Crystal	Symmetry	System	Method	Remark	me* [m_e]
C5H4O3	#14	under an applied pressure of 4 GPa	r²SCAN+D3(BJ)	-	2.32
NbSeSH	#160	-	TM	-	0.67
Lu2Cu2SrPbS6	Amm2	-	r2SCAN	-	0.65
AlPGeS	#156	-	rSCAN	-	0.52
C2I4O2Pt2	#15	under an applied pressure of 6 GPa	rVV10	-	0.72
NaBaZnBi	#216	-	PBEsol	-	0.17
CaAgTeI	#166	-	HSE06+D3	-	0.27
C16H10ZnN4S4	#5	ε_biax = +2% in the (010) plane, all other strains zero	rVV10	doubtful	3.31
BaBi2O4	#227	-	r2SCAN	-	0.42
Ba3CaTe2Se2	Ima2	-	r2SCAN	-	0.40
Na2SnBrI3	#107	-	N12	-	0.18
Li2CdSiS3Te	Cm	-	r2SCAN	-	0.26
TlLaIn2Cl6	#146	-	r2SCAN	doubtful: it relaxed to a cell whose proportions differ from the given one's by over 8%	1.42
In4Ga3AlAs8	P-4m2	-	r²SCAN+rVV10	-	0.04
Mg2AgAlTe4	I-42m	-	HSE06	-	0.16
SrZnGe2O6	#148	-	r2SCAN	-	0.38
Ba4BiI5	Immm	-	PBEsol	-	0.39
C9H3Br2NO2S	#15	-	r²SCAN+D3(BJ)	-	5.99
LuI3	P63/m	+3.6% shear strain between [0001] and [11-20]	rev-vdW-DF2	doubtful: the differences between the cells may be largely numerical noise or rounding	0.76
CsLi2Cl3	P-4m2	-	r²SCAN-L	-	0.72
Ba2VInAl2S8	#111	-	PBEsol	doubtful: the gap is so narrow that the bands may be inverted	1.13
GaSiP	R3m	-	optB88-vdW	doubtful	0.15
NaLiZnTe2	P3m1	-	PBEsol	-	0.11
InYAl2N4	P3m1	-	mBJ	-	0.35
SrMoO4	I41/amd	-	HSE06	-	1.12
CuIn5S4Se4	#111	-	OFR2	-	0.12
RbMg4Sb3	#123	+1% axial strain in the [001] direction	r²SCAN+D4	-	0.38
KHg2PSe4	I222	-	WC	-	0.11
CF2OS	#14	-	r²SCAN+D3(BJ)	-	3.28
ZnTlN3O6	R3	-	vdW-DF-cx	doubtful	3.97
CdCoAl4O8	#216	-	r2SCAN	-	2.74
hexagonal perovskite barium nickelate	-	(0001)-plane biaxial strain: +1%	r2SCAN	-	1.55